Computed values

crystal, space group, theory, result
TiSnS4, C2/m, r2SCAN+rVV10, EFG tensor eigenvalue Vzz for Ti 1.61 ×10²¹ V/m²; ηQ(Ti) 0.70; unsigned quadrupole coupling constant (QCC) of Ti 9.64 MHz; highest ν_NQR(Ti) 1.96 MHz; EFG tensor eigenvalue Vzz for Sn 5.77 ×10²¹ V/m²; ηQ(Sn) 0.09
Ti4Ta2Ge3C3, C2/c, r2SCAN meta-GGA, nearest-neighbour bond length d(Ti–C) 2.13 angstrom; nearest-neighbour bond length d(Ta–C) 2.14 angstrom; nearest-neighbour bond length d(Ti–Ge) 2.71 angstrom
Rb2AcUS4, P2/m, r2SCAN+rVV10, electron density-of-states effective mass 0.42 m₀; conduction-band effective DOS at 300 K 6.9e+18 cm^-3; energy separation to the next conduction band of the same spin 0.05 eV; separation between the spin-up and spin-down conduction band minima 0.25 eV; effective mass of a hole (m*h) 2.2 m₀; valence-band density-of-states effective mass 3.5 m₀
Sr4GaAs4, P42/nmc, r2SCAN+rVV10, color coordinate L* 58; CIE a* -2; CIELAB yellow-blue coordinate b* -4; chroma C* 5
Zr2ON2, C2, r2SCAN meta-GGA, E_above_hull 87 meV atom⁻¹; E_coh per atom 7.08 eV per atom; mass per unit volume 5.83 g cm⁻³
Y5ON4, Immm, r2SCAN meta-GGA, "unscreened Drude plasma energy 3.98 eV; minimum principal-axis bare plasma energy ħω_p,min 3.52 eV; lowest plasmon excitation energy 1.70 eV; onset of interband transitions 2.69 eV; transparency window width above the plasmon energy 0.99 eV; opaque-surface solar absorptance α_sol 55 %"
Fr2K5O2Cl3, I4/mmm, r2SCAN+rVV10, ab-plane effective electron mass 0.40 m₀; electron effective mass along the c axis 0.49 m₀
WMoRuPt, Pmmm, r2SCAN meta-GGA, G 172 GPa; Young's modulus E 436 GPa; Poisson coefficient 0.27; mass per unit volume 16.1 g cm⁻³; bulk modulus −V(∂P/∂V) 315 GPa; elastic anisotropy (universal index) 0.87